Task: estimate the DFT (PBEsol) result for neutral V_Rb (14-fold site) in Rb2K3Ba3 (Pmma, #51) (32-atom cell).
Answer: mean outward NN displacement Δr around the defect -0.087 Å and maximum change in position of a host atom 0.641 Å

Q: What does DFT (PBE) give for S_F in CrF3 (R-3c, #167) (1 in 24)?
A: The net magnetic moment of the simulation cell (spin only) is 23 μB and the maximum spin magnetic moment on a single atom is 2.827 μB.

Task: estimate the DFT (PBE) result for InP (I-4m2, #119) (under -1.5% of biaxial strain in the (001) plane).
Answer: lattice parameter a 4.147 Å and lattice parameter c 6.054 Å

Task: estimate the DFT (PBE) result for ordered CdS0.5Se0.5 (R-3m, #166) (remark: doubtful).
Answer: mean density of states in a window of roughly ±0.4 eV centred on EF 0.128 states/eV per atom

Task: estimate the DFT (PBEsol) result for the (001) MgCuAl2 surface (Cmcm, #63) (3.5 Å film).
Answer: E_vac − EF 4.1 eV

Task: estimate the rev-vdW-DF2 result for a sheet of SnO2 (P63mc) (1 layer).
Answer: cleavage energy 0.3 J m⁻²

Q: What does DFT (PBEsol) give for a (10-10) thin film of ZrN (about 11 Å thick)?
A: The mean density of states in a window of roughly ±0.2 eV centred on EF is 0.372 states/eV per atom.

Task: estimate the DFT (PBE) result for the (101) ZnZr2 surface (I4/mmm, #139) (6.3 Å film).
Answer: mean density of states in a window of roughly ±0.2 eV centred on EF 1.293 states/eV per atom

Task: estimate the MACE-MPA-0 (machine-learned potential) result for the (010) ordered In0.75Ga0.25P surface (Cm, #8) (8.2 Å film).
Answer: surface energy γ 0.6 J m⁻²

Task: estimate the PET-OMat-S (machine-learned potential) result for the (110) CoNi2Cu2 surface (I4/mmm, #139) (6.9 Å film).
Answer: surface energy γ 2.1 J m⁻²

Q: What does r²SCAN+rVV10 give for the (11-20) Ga2AlN3 surface (P3m1, #156) (8.0 Å film)?
A: The electron affinity (EA) is 3.9 eV.

Task: estimate the DFT (PBE) result for HfGeSi4N8 (Pm, #6).
Answer: hole conductivity effective mass (directional harmonic mean) 1.425 m_e